Calculated properties

With r2SCAN, we obtain for an In atom (bonded to 5 O; 3.51 Å from the defect) at interstitial H (charge +1; as a hydroxyl; nearest metals In at 2.7 Å, In at 2.8 Å, Zn at 2.8 Å, In at 2.9 Å and In at 3.1 Å) in non-crystalline In-Zn oxide of metal composition In:Zn = 2:1 (remark: such values missed their lab check, which had only other elements; a learned potential made the glass) a QCC C_Q for In-115 of -121 MHz and an EFG tensor asymmetry of 0.82.